DFT results

Task: estimate the transition-state theory on PBEsol with r2SCAN+rVV10's prefactor result for a single Re atom adsorbed on Pt(111) (remark: the same calculation in r2SCAN+rVV10 missed its lab check on barriers; the prefactor is assumed, and may be tenfold off).
Answer: rate per path of the adatom exchange mechanism with a surface-layer atom at 25 °C 1.5e-05 s⁻¹, rate per path of the adatom exchange mechanism with a surface-layer atom at 100 °C 0.050 s⁻¹, rate per path of the adatom exchange mechanism with a surface-layer atom at 250 °C 520 s⁻¹ and rate per path of the adatom exchange mechanism with a surface-layer atom at 400 °C 89000 s⁻¹